Computed values

InGaZnO$_{4}$ (amorphous, low density, 5.24 g/cm³), In atom (neighbours O at 2.10, 2.10, 2.16 and 2.60 Å; nearest metal Zn at 2.91 Å; 2.24 Å from the defect) with the most spin in its sphere at an O vacancy (charge +1; the missing O was bonded to 1 In and 2 Zn; nearest metals Zn at 1.7 Å, In at 2.2 Å, Zn at 2.3 Å, Zn at 3.7 Å and In at 4.0 Å); HSE06 on r2SCAN geometries (remark: not checked against measurements; a learned potential made the glass; this method's Ga and In couplings were 30 to 70% too small in two measured radicals; the isotropic part lacks core polarization; this form is never the stable one in HSE06); isotropic hyperfine constant A$_{iso}$ of ¹¹⁵In 3178 MHz; principal hyperfine parameter A$_{ii}$ of ¹¹⁵In (smallest in magnitude) 3084 MHz; middle eigenvalue of the In-115 hyperfine matrix (ordered by magnitude) 3088 MHz; strongest principal hyperfine coupling to the indium-115 nucleus 3363 MHz